{"formula": "tetragonal NiCuZn", "sg": "I4mm, tetragonal", "xc": "r2SCAN", "maximum ρλ over the transport axes [×10⁻¹⁶ Ω m²]": 9.39}
{"formula": "orthorhombic La2Mg3In4", "sg": "Cmce, orthorhombic", "xc": "r2SCAN", "maximum ρλ over the transport axes [×10⁻¹⁶ Ω m²]": 34.0}
{"formula": "monoclinic Ti4Mo2Ge3C3", "sg": "C2/c, monoclinic", "xc": "r2SCAN", "maximum ρλ over the transport axes [×10⁻¹⁶ Ω m²]": 35.2}
{"formula": "trigonal Sc2Au3In", "sg": "P-3m1, trigonal", "xc": "r2SCAN", "maximum ρλ over the transport axes [×10⁻¹⁶ Ω m²]": 22.4}
{"formula": "orthorhombic TaIr2Ge2", "sg": "Pnnm, orthorhombic", "xc": "r2SCAN", "maximum ρλ over the transport axes [×10⁻¹⁶ Ω m²]": 129}
{"formula": "orthorhombic CuAu14Zn", "sg": "Amm2, orthorhombic", "xc": "r2SCAN", "maximum ρλ over the transport axes [×10⁻¹⁶ Ω m²]": 14.2}
{"formula": "SmRh3", "sg": "P63/mmc", "xc": "r2SCAN", "maximum ρλ over the transport axes [×10⁻¹⁶ Ω m²]": 16.0}
{"formula": "tetragonal Ba2SrAg3O6", "sg": "P4/mmm, tetragonal", "xc": "r2SCAN", "maximum ρλ over the transport axes [×10⁻¹⁶ Ω m²]": 690}
{"formula": "orthorhombic Ti6NbNi5", "sg": "Cmmm, orthorhombic", "xc": "r2SCAN", "maximum ρλ over the transport axes [×10⁻¹⁶ Ω m²]": 17.5}
{"formula": "tetragonal La2ScPt3Sn4", "sg": "P-4m2, tetragonal", "xc": "r2SCAN", "maximum ρλ over the transport axes [×10⁻¹⁶ Ω m²]": 82.9}
{"formula": "tetragonal CaIr2Ge2", "sg": "I4/mmm, tetragonal", "xc": "r2SCAN", "maximum ρλ over the transport axes [×10⁻¹⁶ Ω m²]": 22.9}
{"formula": "rhombohedral Ca2Rh3Al", "sg": "R-3m, rhombohedral", "xc": "r2SCAN", "maximum ρλ over the transport axes [×10⁻¹⁶ Ω m²]": 17.5}
{"formula": "tetragonal La2Ir4Ga3Sb", "sg": "P-4m2, tetragonal", "xc": "r2SCAN", "maximum ρλ over the transport axes [×10⁻¹⁶ Ω m²]": 53.1}
{"formula": "Y4RhIr3", "sg": "P4/mmm", "xc": "r2SCAN", "maximum ρλ over the transport axes [×10⁻¹⁶ Ω m²]": 25.4, "spin polarization P of the electric current [%]": 11}
{"formula": "rhombohedral ScZrS2", "sg": "R3m, rhombohedral", "xc": "r2SCAN", "maximum ρλ over the transport axes [×10⁻¹⁶ Ω m²]": 18.1}
{"formula": "rhombohedral CaScAu4Ga2", "sg": "R-3m, rhombohedral", "xc": "r2SCAN", "maximum ρλ over the transport axes [×10⁻¹⁶ Ω m²]": 18.6}